With GGA-PBEsol, we obtain for Hf$_{2}$BaSrO$_{6}$ (space group P4/mmm) an a of 4.133 Å, a lattice constant c of 8.266 Å, a density ρ of 7.971 g cm⁻³ and an avg. NN distance r$_{NN}$ of 2.229 Å.
Calculations on WTi (space group Cmmm) with GGA-PBEsol yield an a of 3.141 Å, a cell parameter along the b axis of 4.519 Å, a lattice constant c of 4.407 Å, a density ρ of 12.30 g cm⁻³, an avg. NN distance r$_{NN}$ of 2.706 Å and a min. Ti–1NN distance of 2.706 Å.